Calculated properties

crystal; space group; case; theory; remark; result
rhombohedral LiNbO3; R3c, no. 161; substitutional Sc impurity at the Nb site; G0W0 from r²SCAN + r²SCAN relaxation energies; "less sure for a partly filled d or f shell; the host's gap is unsure; not converged with the cell's size; not checked against measurements"; (2+/+) defect level above the top of the valence band 1.42 eV
amorphous In-Ga-Zn oxide (In:Ga:Zn = 3:1:1); -; "O atom (of a hydroxyl; neighbours Zn at 1.94 Å (which has 4 O), In at 2.29 Å (5 O), In at 2.33 Å (6 O); H at 0.969 Å; 0.97 Å from the defect) at interstitial H (charge +1; as a hydroxyl; nearest metals Zn at 2.3 Å, Zn at 2.5 Å, In at 2.6 Å, In at 2.8 Å and In at 2.8 Å)"; LAK ΔSCF on r²SCAN geometries; "a learned potential made the glass; includes a lasting rearrangement of the glass; without the cell's charged background, about 0.2 eV higher per unit of positive charge"; core-electron binding energy shift ΔCEBE of O 1s from the O mean in the defect-free film 1.45 eV
bare Ir(111); -; recoil ejection of Ir from the surface, kick along the outward normal to the Ir atom, which has 9 Ir-Ir bonds to the surface and is outermost, 0.76 nm² cell at 0 K; r²SCAN+rVV10 on r²SCAN geometries; the same calculation in r2SCAN missed its lab check on differences between elements' cohesive energies; rigid dissociation energy for loss of neutral Ir (no atoms relaxed) 9.40 eV
clean (101) face of TiO2 in the anatase structure; -; "surface Ti atom (bonded to 5 O, and to Cl of the adsorbate; 0.7 Å below the adsorbate-free surface's top heavy atom) beside reacted SiH2Cl2 (split into ClH2Si (on O and Ti) and Cl (on Ti)), areal coverage of 0.86 per square nanometer"; r²SCAN on r²SCAN+rVV10 geometries; other products may be lower; ground-state Bader charge of Ti 2.29 e
HfO2; Pca21; C on O's site, on the O site with 4 Hf neighbours at a mean 2.18 Å, net spin 1 μB at charge +5 and 0 μB at charge +4; DD-r²SCAN; "it has rearranged away from the named sites; one charge is never the lowest (negative U); an unsure charge correction; a lower structure may be missing"; "configuration-coordinate difference ΔQ between the q = +5 and q = +4 equilibrium geometries 2.54 amu^½ Å; largest atom displacement on changing charge state, +5/+4 0.21 Å"
the aqueous equilibrium [Co(H2O)6]²⁺ + C8H4O4²⁻ ⇌ [Co(C8H4O4)(H2O)5] + H2O; -; ligand, in any protonation state: phthalate; ωB97M-V/SMD//B3LYP-D4 with no outer waters; "this method missed its lab check; the method's mean absolute error on like measurements is 9.3 log units"; "log K for binding at 25 °C 11.7; standard reaction free energy ΔG° at 25 °C -66.9 kJ/mol"
indium zinc oxide (amorphous, 1 In per 2 Zn); -; "O atom (bonded to 3 In and 1 Zn; 3.54 Å from the defect) at interstitial H (charge -1; as a hydroxyl; nearest metals Zn at 2.2 Å, Zn at 2.4 Å, Zn at 2.5 Å, In at 2.7 Å and In at 2.7 Å)"; LAK on r²SCAN geometries; "such values missed their lab check; a learned potential made the glass; metals trap two of the electrons, and in HSE06 such forms are almost never as stable as charge +1; includes a lasting rearrangement of the glass; the sign means little, as η is near 1"; electric quadrupole coupling constant C_Q of the O-17 nucleus -1.75 MHz
bare Ru(0001); -; band of the antisymmetric C-H stretch of CH3 bonded to three Ru (2 modes per cell) at the reacting site after the step InMe3 → InMe2* + Me*, 1.0 nm² cell; PBEsol; "not checked against measurements; the product may have lower forms"; IR intensity per cell with the field normal to the surface 0.1 km/mol
monoclinic Ga2O3; -; vacant O site adjacent to a substitutional Be impurity at the Ga site, with the Ga site 4-coordinated by O (⟨d⟩ = 1.84 Å) and the O site 3-coordinated by Ga (⟨d⟩ = 1.91 Å), net spin moment 1 μ_B at q = 0, 0 μ_B at q = -1, q = -1 metastable; HISS; "one charge is never the lowest (negative U); the host also self-traps holes; such values missed their lab check"; photon energy of vertical emission on hole capture at charge -1, if radiative 2.29 eV
amorphous Ga-Zn oxide (Ga:Zn = 1:2); -; "O atom (bonded to 4 Zn; 3.11 Å from the defect) at an O vacancy holding one H (charge +1; as H on metal; the missing O was bonded to 4 Zn; nearest metals Zn at 1.7 Å, Zn at 2.0 Å, Zn at 2.2 Å, Zn at 2.7 Å and Zn at 3.2 Å)"; LAK on r²SCAN geometries; "such values missed their lab check; a learned potential made the glass"; electric quadrupole coupling constant C_Q of the O-17 nucleus -2.15 MHz
ZnO:H (P6₃mc) with [H] = 5.9×10²⁰ cm⁻³ (1.39% of O sites); -; neutral dopants in a periodic supercell, undoped r2SCAN lattice parameters, without SOC; TASK on r²SCAN geometries; the same calculation in HSE06 missed its lab check; "computed energy gap change of the dopant-free host with an equal number of excess electrons in a homogeneous neutralizing background -0.029 eV; shift of the absorption edge to higher energy in the dopant-free host with the same number of extra electrons in jellium 0.857 eV; electron optical effective mass (undoped host, same electron concentration, jellium background) 0.397 m0; bare plasma frequency ωp of the dopant-free host with equally many electrons in jellium 1.43 eV"
clean Al(111); -; reaction AlMe2(OiPr) → AlMe(OiPr)* + Me* (dissociative adsorption), 1.10 nm² surface cell; rev-vdW-DF2//r²SCAN+rVV10; r2SCAN+rVV10 missed its lab check on barriers; "activation energy with respect to the adsorbed reactant 0.58 eV; relative energy of the transition state (zero = separated reactants) -0.94 eV; activation energy of the reverse reaction 0.12 eV"
entrance-channel complex of the gas-phase RhCl3 + CH3CH2OH → Rh(CH3CH2O)Cl2 + HCl protolysis; -; spin singlet; ωB97X-D3(BJ); -; net charge of the first reactant fragment from Hirshfeld population analysis -0.20 e
gaseous AlCpH; -; name: (cyclopentadienyl)hydridoaluminium; binary-encounter-Bethe (BEB) theory on G0W0 levels//ωB97X-D3(BJ); not checked against measurements; "total cross section for ionization by electron impact at 50 eV 15.6 Å²; total cross section for ionization by electron impact at 70 eV 15.9 Å²; total cross section for ionization by electron impact at 100 eV 15.0 Å²; total cross section for ionization by electron impact at 200 eV 11.5 Å²; total cross section for ionization by electron impact at 500 eV 6.54 Å²; total cross section for ionization by electron impact at 1000 eV 3.92 Å²"
bixbyite In2O3 exposing an adsorbate-free (111) plane; -; "surface In atom (bonded to 6 O; 1.0 Å below the adsorbate-free surface's top heavy atom) beside reacted WF6 (split into F5W (on In and O) and F (on In)), areal coverage of 0.56 per square nanometer"; r²SCAN ΔSCF on r²SCAN+rVV10 geometries; "its lab check passed, but had no case like this; other products may be lower"; "In 3d5/2 binding energy shift relative to the substrate peak 0.08 eV; ΔBE_initial(In 3d5/2) vs. substrate peak -0.06 eV; final-state (screening) contribution to the In 3d5/2 binding energy shift from the substrate line 0.14 eV"
tetragonal Al3Hf; I4/mmm, no. 139; unsupported Ø 0.56 nm nanowire with [110] axial orientation, made, Al3Ti-type (D022), 8 atoms per axial period, composition Al6Hf2; RPBE on rescaled r²SCAN geometries; "not checked against measurements; partly reconstructed from the ideal cut"; "E − E_bulk per atom at 0 K 1.202 eV per atom; energy relative to bulk, normalised to the nominal surface area (T = 0 K) 1.54 J m⁻²"
thermal ALD of RuAl on Al/Ru-terminated RuAl(110) from Ru(C6H6)(chd), then AlH3(N(CH3)3); -; doses: 10 Pa for 2 s then 100 Pa for 10 s, with 5 s purges, chd: 1,3-cyclohexadiene; a mean-field microkinetic model on rev-vdW-DF2 (worse than guessing on published processes); "this model missed its lab check; the model has no sink for the precursor's carbon, so any that stays limits growth; the cycles deposit an excess of the co-reactant's metal, with solid AlN favoured; the co-reactant alone keeps depositing its own metal; not yet steady"; "net GPC (Al, 200 °C) 1.1e+07 atoms/nm²; net GPC (Ru, 200 °C) 0.048 atoms/nm²"
an extra O atom in amorphous Ti47N33O20; -; mean over cells; r²SCAN; "not checked against measurements; the glass itself settled at a site, which makes this unsure; a cell of the glass isn't fully settled; the settled glass's own saddles weren't calculated, which makes the barrier unsure; a most stable site has a host atom moved to another place, and a lower one may have been missed; one hop may have a higher saddle; an unconverged hop may be higher; exchange with the host's own atoms wasn't searched, and may be easier; a learned potential made the glass"; ZPE contribution to the diffusion activation energy -0.02 eV
Cl elimination from adsorbed SiH3Cl to adsorbed SiH3 on Si-terminated TaSi2(10-12) already carrying 9.2 Cl/nm²; -; surface cell area 1.53 nm²; harmonic transition-state theory on optB88-vdW//rev-vdW-DF2; "the same calculation in rev-vdW-DF2 missed its lab check on clean surfaces' barriers; the layer has a lower arrangement that the search missed; the barrier may be too high, as the path starts above the reactants' lowest state; the surface itself rearranges; counts from the reactant's rearranged layer; the top may be too high, as its layer is in a higher form than the reactant's; may include a further rebuilding of the surface; the layer is metastable"; log10 of the reactive sticking coefficient at 300 °C, neglecting site blocking by the layer -27.6
amorphous multicomponent oxide with In, Ga and Zn cations in a mole ratio of 3:2:1; -; "In atom (bonded to 5 O and 1 H; to 5 O without the defect; 1.85 Å from the defect) at an O vacancy holding two H (charge 0; as two H on metals; the missing O was bonded to 2 In, 1 Ga and 1 Zn; nearest metals Zn at 1.7 Å, Ga at 2.0 Å, In at 2.8 Å, In at 2.8 Å and In at 3.2 Å)"; LAK on r²SCAN geometries; "such values missed their lab check, which had only other elements; a learned potential made the glass; includes a lasting rearrangement of the glass"; C_Q (e²qQ/h) of ¹¹⁵In -213 MHz
beta-Si3N4; P63/m; Mg on Si's site next to Si on N's site, on the N site with 3 Si neighbours at a mean 1.74 Å, net spin 1 μB at charge -2 and 0 μB at charge -3; HISS; "the pair isn't bound at some charges; such barriers missed their lab check, and real ones can be far lower"; "classical barrier to electron trapping by the defect in charge state -2, from configuration-coordinate curves 0.12 eV; Marcus activation energy for electron capture by the defect in charge state -2 0.05 eV"
isolated Co adatom on 2 ML of pseudomorphic Pd on Mo(110); -; -; PBEsol; "not checked against measurements; probably depends on the cell's size; the added element's arrangement is assumed"; "surface migration energy by the hopping mechanism, easiest direction 0.792 eV; Ea for exchange with a surface atom 0.524 eV"
near-interface Ge dangling-bond defect backed by one Ge and two Si at SiO2 on relaxed Si0.25Ge0.75(001); -; 1.4 Å into the Si0.25Ge0.75 from interface 1, total charge 0, reaction: Ge• + HCl → Ge-Cl + H; LC-ωPBE + transition-state theory with a kT/h prefactor; "one path at one site in one model; the released atom ends up bonded, not free; not checked against measurements"; "log10 of the ZPE-corrected forward rate constant in s⁻¹ at 125 °C -1.7; log10 of the ZPE-corrected forward rate constant in s⁻¹ at 400 °C 4.5; log10 of the ZPE-corrected reverse rate constant in s⁻¹ at 125 °C -3.0; log10 of the ZPE-corrected reverse rate constant in s⁻¹ at 400 °C 3.8"
Zn-doped InSb (F-43m, 9.0×10²⁰ cm⁻³, 6.25% of In sites substituted); -; periodic doping, neutral charge state, lattice vectors held at pristine r2SCAN+rVV10 values, SOC off; HSE06 on r²SCAN geometries; this method missed its lab check; computed ΔEg on doping (host-like band edges) -0.014 eV
tetragonal RuO2; P4_2/mnm, no. 136; brittle cleavage parallel to the (101) crystallographic plane, rutile form, two oxygen-terminated surfaces, layer spacing at the cut 0.99 Å before cleavage; PBEsol on rescaled r²SCAN geometries; "not checked against measurements; alternating moments, which are left out, would lower it"; "ideal work of separation W_sep to create two unrelaxed surfaces 3.76 J m⁻²; maximum traction under rigid separation (estimated at the r2SCAN peak-traction opening) 39.5 GPa"
interstitial O near the interface of SiO2 on the polar faces of Al0.25Ga0.75N; -; 2.4 Å into the Al0.25Ga0.75N from interface 2, the N face, (000-1), of Al0.25Ga0.75N against SiO2, bonded to 2 Al + 2 Ga at charge +2, bonded to 2 Al + 1 Ga at charge -2; TASK; "one site in one model; includes a wider rearrangement of the stack; not converged with the cell's size; an unsure charge correction; the same calculation in HSE06 missed its lab check"; U_eff (q = -1) -1.08 eV
the transition state of the gas-phase abstraction Ta(CH3)3Cl2 + CF3 → Ta(CH2)(CH3)2Cl2 + CHF3; -; doublet path; ωB97X-D3(BJ); -; "d(C–H) of the breaking bond 1.29 Å; Mayer bond order (MBO) of the C–H bond being broken 0.60; distance between the C and H atoms of the bond being made 1.41 Å; Mayer bond order between the bond-forming C and H atoms 0.43"
gaseous W(CO)5(PH3); -; name: pentacarbonyl(phosphine)tungsten; binary-encounter-Bethe (BEB) theory on G0W0 levels//ωB97X-D3(BJ); not checked against measurements; "maximum of the total ionization cross section σ_ion(E) for electron collisions 26.3 Å²; E(σ_max) for electron-impact ionization 80 eV"
the aqueous cleavage of the Ge-Si bond of GeH2F-SiH3 (a cluster model of SiGe) by HF2⁻; -; 3 further explicit waters, etchant at 1 mol/L, a second alternative to the lowest path found, associative path; LC-ωPBE-D3(BJ)/SMD//B3LYP-D4; "this method missed its lab check; rough, as a constrained structure stands in for a saddle; ωB97M-V's barriers for Ge and SiGe are far above those from measured etch rates"; Gibbs free energy barrier at 25 °C (largest rise from the reactants or any preceding minimum) 168.3 kJ/mol
interfacial Ge at coincident Ru(0001)/low-quartz SiO2(0001) (O-terminated); -; A = 0.82 nm² per solute, coincidence lattice of 13:4 surface meshes, azimuthal rotation 13.9°, SiO2 strained by -0.9% and -0.9%; r²SCAN; "this method missed its lab check; an idealized interface, with no sites tried inside the SiO2; the fracture surfaces are metastable; the bare oxygen-rich face may have a lower form"; "ΔW_sep per solute atom (Rice-Wang), solute on the Ru fracture surface, negative for embrittlement -0.57 eV; ΔW_sep per unit area, solute staying with the Ru slab on separation -0.11 J m⁻²"
surface step CoH(PF3)4(ads) → CoH(PF3)3(ads) + PF3(ads) on Co/Si-terminated CoSi(100) with a preadsorbed N(CH3)2 coverage of 2.6 nm⁻²; -; surface cell area 1.56 nm²; rev-vdW-DF2; "this method missed its lab check on clean surfaces' barriers; it may split as it lands; only an estimate, as no saddle converged"; Ea from the adsorbed reactant 0.96 eV
Sn at the coincidence interface of Ru(0001) with Ta-terminated WC-type TaN(0001); -; one solute atom per 1.01 nm², matched at 16:13 surface cells, rotated by 13.9°, TaN strained by 2.2% and 2.2%; r²SCAN; "not checked against measurements; an idealized interface, with no sites tried inside the TaN"; E_seg at the most favorable segregation site, relative to a substitutional site in bulk Ru (negative if bound) -0.46 eV